{"compound": "LiBr3·2H2O", "space_group": "P1", "method": "r2SCAN+rVV10", "mass per unit volume [g/cm3]": 2.82, "atomization energy per atom [eV atom⁻¹]": 3.09}
{"compound": "LuAlSi", "space_group": "P-6m2", "method": "DFT (r2SCAN)", "mass per unit volume [g/cm3]": 6.78, "E_hull (compound itself excluded from the hull) [meV/atom]": 89, "atomization energy per atom [eV atom⁻¹]": 4.73, "N(E_F) [per eV per atom]": 0.15}
{"compound": "CaBiI", "space_group": "I4/mmm", "method": "r2SCAN+rVV10", "mass per unit volume [g/cm3]": 6.44, "E_hull (compound itself excluded from the hull) [meV/atom]": 36, "atomization energy per atom [eV atom⁻¹]": 3.27, "N(E_F) [per eV per atom]": 0.16}
{"compound": "Tl2MoO4", "space_group": "C2", "method": "DFT (r2SCAN)", "mass per unit volume [g/cm3]": 6.91, "E_hull (compound itself excluded from the hull) [meV/atom]": -85, "atomization energy per atom [eV atom⁻¹]": 4.70}
{"compound": "BaSn3", "space_group": "P63/mmc", "method": "r2SCAN+rVV10", "mass per unit volume [g/cm3]": 6.50, "E_hull (compound itself excluded from the hull) [meV/atom]": 4, "atomization energy per atom [eV atom⁻¹]": 3.70, "N(E_F) [per eV per atom]": 0.40}
{"compound": "NeCs2PdI6", "space_group": "Fm-3m", "method": "r2SCAN+rVV10", "mass per unit volume [g/cm3]": 4.93, "E_hull (compound itself excluded from the hull) [meV/atom]": 26, "atomization energy per atom [eV atom⁻¹]": 2.30}
{"compound": "SrNb2O6", "space_group": "P-31m", "method": "DFT (r2SCAN)", "mass per unit volume [g/cm3]": 4.73, "E_hull (compound itself excluded from the hull) [meV/atom]": 34, "atomization energy per atom [eV atom⁻¹]": 6.62, "expt.": "SrNb2O6 (monoclinic, P21/c): density 5.11 g/cm³ (298 K)"}
{"compound": "Dy2CuP2", "space_group": "P63/mmc", "method": "DFT (r2SCAN)", "mass per unit volume [g/cm3]": 7.77, "E_hull (compound itself excluded from the hull) [meV/atom]": 39, "N(E_F) [per eV per atom]": 0.29}